DFT results

| crystal | space group | theory | result |
|---|---|---|---|
| Ga3AlBSb5 | R3m | DFT-r2SCAN | calculated bandgap 0.00 eV |
| Al4CuIr3La2 | P-4m2 | DFT-r2SCAN | atomic volume 18.8 Å3/atom |